When CuBr (F-43m) is measured, the C11 is 43.5 GPa, the C12 is 34.9 GPa and the C44 is 14.7 GPa. r²SCAN predicts that γ-copper(I) bromide in #216 has an elastic constant C11 of 57.9 GPa, an elastic constant C12 of 45.4 GPa and an elastic constant C44 of 17.5 GPa.
r²SCAN gives Yb₅Pt₂ in #15 an elastic constant C44 of 30.8 GPa, an elastic constant C55 of 32.3 GPa, an elastic constant C66 of 19.1 GPa, an elastic constant C15 of 1.8 GPa, an elastic constant C25 of -1.6 GPa and an elastic constant C35 of 0.4 GPa.
r2SCAN+rVV10 gives CsBi₅S₈ in #12 an elastic constant C11 of 52.6 GPa, an elastic constant C12 of 25.4 GPa, an elastic constant C13 of 24.1 GPa, an elastic constant C22 of 83.7 GPa, an elastic constant C23 of 23.9 GPa and an elastic constant C33 of 53.3 GPa.
r²SCAN predicts that Hf₆MnZn₅ in #71 has an elastic constant C44 of 91.9 GPa, an elastic constant C55 of 33.4 GPa and an elastic constant C66 of 85.6 GPa.
r²SCAN predicts that Co₂Ni₈Rh in #12 has an elastic constant C11 of 370 GPa, an elastic constant C12 of 185 GPa, an elastic constant C13 of 111 GPa, an elastic constant C22 of 298 GPa, an elastic constant C23 of 194 GPa and an elastic constant C33 of 368 GPa.
r2SCAN+rVV10 predicts that La₂Fe₂I in #194 has an elastic constant C11 of 90.7 GPa, an elastic constant C12 of 35.3 GPa, an elastic constant C13 of 26.3 GPa, an elastic constant C33 of 92.4 GPa and an elastic constant C44 of 25.0 GPa.
r²SCAN gives Ba2Ga2SiO7 in P21 an elastic constant C44 of 52.2 GPa, an elastic constant C55 of 38.9 GPa, an elastic constant C66 of 39.7 GPa, an elastic constant C15 of 0.0 GPa, an elastic constant C25 of -2.8 GPa and an elastic constant C35 of 1.7 GPa.
r2SCAN+rVV10 gives ScPSe₂S₂ in #2 an elastic constant C24 of -2.2 GPa, an elastic constant C25 of 0.9 GPa, an elastic constant C26 of 1.2 GPa, an elastic constant C34 of 2.3 GPa, an elastic constant C35 of -0.4 GPa and an elastic constant C36 of 2.5 GPa.
r²SCAN predicts that La₄IrPtAg₂ in #10 has an elastic constant C44 of 26.7 GPa, an elastic constant C55 of 26.5 GPa, an elastic constant C66 of 22.6 GPa, an elastic constant C15 of -10.5 GPa, an elastic constant C25 of 10.4 GPa and an elastic constant C35 of -0.3 GPa.
r²SCAN predicts that SrCaAgSi₃ in #69 has an elastic constant C11 of 173 GPa, an elastic constant C12 of 22.7 GPa, an elastic constant C13 of 43.7 GPa, an elastic constant C22 of 96.0 GPa, an elastic constant C23 of 20.0 GPa and an elastic constant C33 of 175 GPa.
r²SCAN predicts that Ta₂NbSe₄ in #12 has an elastic constant C44 of 62.6 GPa, an elastic constant C55 of 58.0 GPa, an elastic constant C66 of 57.1 GPa, an elastic constant C15 of -6.0 GPa, an elastic constant C25 of 17.1 GPa and an elastic constant C35 of 14.4 GPa.
r²SCAN gives Mg₂PtSi₂ in #12 an elastic constant C46 of 13.4 GPa.